| compound | space group | method | remark | ΔH_mix relative to BaFI (P4/nmm) and BaFCl (P4/nmm) [meV/atom] |
|---|---|---|---|---|
| Ba2F2ICl | P4mm | WC | doubtful: it includes the strain energy of another functional's geometry | 22.21 |